First-principles data

With r2SCAN+U, we obtain for MnTcO$_3$ (manganese technetium oxide) [C2/c] a V/N of 11.5 Å³ per atom.

Calculations on Ga$_5$RuO$_4$ (gallium ruthenium oxide) [C2/m] with r²SCAN yield a mass density of 7.13 g cm⁻³, an energy relative to competing phases of 81 meV/atom, an E$_{coh}$ of 4.64 eV atom⁻¹ and a DOS at E$_F$ of 0.07 per eV per atom.

Calculations on Li$_5$AsO [C2/m] with r2SCAN+rVV10 yield a ΔH$_f$ of -1.30 eV atom⁻¹.

With r²SCAN, we obtain for Pd$_2$C (palladium carbide) [Pmmn] a mass density of 9.57 g cm⁻³, an energy relative to competing phases of 84 meV/atom, an E$_{coh}$ of 5.19 eV atom⁻¹ and a DOS at E$_F$ of 1.11 per eV per atom.

Calculations on NdMnAsTe [Pmmn] with r2SCAN+rVV10 (remark: 4f moments left out) yield a site magnetic moment (max.) of 4.00 Bohr magnetons, a saturation magnetisation μ_0M_s of 0.00 T and a ferromagnetic stabilization energy relative to the lowest competing magnetic order of -383 meV per magnetic atom.

Calculations on CuHfTaTe$_5$ (copper hafnium tantalum telluride) [R3m] with r2SCAN+rVV10 yield a mass density of 8.01 g cm⁻³, an energy relative to competing phases of 119 meV/atom, an E$_{coh}$ of 4.42 eV atom⁻¹ and a DOS at E$_F$ of 0.50 per eV per atom.

With r²SCAN, we obtain for Mn$_4$N$_3$ (manganese nitride) [C2/m] a site magnetic moment (max.) of 3.27 Bohr magnetons, a saturation magnetisation μ_0M_s of 0.00 T, a magnitude of the spin polarization at the Fermi level of 0.00 % and a ferromagnetic stabilization energy relative to the lowest competing magnetic order of -277 meV per magnetic atom.

With r²SCAN, we obtain for the (10$\bar{1}$0) facet of Ti$_5$FeSb$_6$ (titanium iron antimonide) [P$\bar{3}$m1] a γ$_{surf}$ of 1.07 J/m^2.

With r2SCAN+U, we obtain for MnSiO3 [C2/c] a calculated smallest direct gap of 3.37 eV.

Calculations on triphosphorus pentanitride(30$\bar{2}$) [P2$_1$/c] with GGA-PBEsol yield a γ$_{surf}$ of 0.94 J/m^2.

Calculations on the (100) facet of PdTiO$_4$ (palladium titanium oxide) [I4$_1$md] with r²SCAN yield an IP of 7.57 eV.

With r2SCAN+rVV10, we obtain for MgZrTe$_3$ (magnesium zirconium telluride) [P6$_3$/mmc] a magnetic moment per atom of 0.00 μ_B/atom.

Calculations on the (10-1) surface of VCrCo2Si2 [P21/m] with r²SCAN yield a γ$_{surf}$ of 2.41 J/m^2.

Calculations on ZrMnAu$_2$ intermetallic [P6$_3$/mmc] with r²SCAN yield a site magnetic moment (max.) of 4.20 Bohr magnetons, a saturation magnetisation μ_0M_s of 0.00 T, a magnitude of the spin polarization at the Fermi level of 0.00 % and a ferromagnetic stabilization energy relative to the lowest competing magnetic order of -41 meV per magnetic atom.

Calculations on Sc$_3$GaO$_4$ (scandium gallium oxide) [P4/mmm] with r²SCAN yield a magnetic moment per atom of 0.00 μ_B/atom.

With r2SCAN+rVV10, we obtain for ScWAs$_3$ (scandium tungsten arsenide) [C2/m] a mass density of 7.46 g cm⁻³, an energy relative to competing phases of 345 meV/atom, an E$_{coh}$ of 4.71 eV atom⁻¹ and a DOS at E$_F$ of 0.36 per eV per atom.

Calculations on W$_2$NiCu intermetallic [I$\bar{4}$m2] with r²SCAN yield a V/N of 13.6 Å³ per atom.

Calculations on SnW$_2$Se$_6$ (tin tungsten selenide) [Pc] with r2SCAN+rVV10 yield a mass density of 7.34 g cm⁻³, an energy relative to competing phases of 114 meV/atom and an E$_{coh}$ of 4.50 eV atom⁻¹.

With r²SCAN, we obtain for Mg$_2$NbN$_3$ (magnesium niobium nitride) [I4/m] a modulus of rigidity (G) of 41 GPa and a modulus of elasticity in tension of 108 GPa.

With r²SCAN, we obtain for Y$_3$Rh$_2$Sb$_3$ (yttrium rhodium antimonide) [R$\bar{3}$m] a magnetic moment per atom of 0.00 μ_B/atom.

With r²SCAN, we obtain for Mn$_2$Tl$_3$As$_2$ (manganese thallium arsenide) [I4/mmm] a magnetization μ_0M (r2SCAN) of 0.00 T.

Calculations on VN [P63/mmc] with r²SCAN yield a ΔH$_f$ of -1.21 eV atom⁻¹. When VN (Fm-3m) is measured, the formation enthalpy is -52 kcal/mol (298 K).

With derived from G0W0 from HSE06, we obtain for YIrW$_3$O$_{12}$ (yttrium iridium tungsten oxide) [R$\bar{3}$] (start: HSE06) a G₀W₀ quasiparticle gap opening relative to HSE06 of 1.04 eV.

Calculations on RaSnWO$_6$ (radium tin tungsten oxide) [P6$_3$/mmc] with r²SCAN yield a magnetic moment per atom of 0.00 μ_B/atom.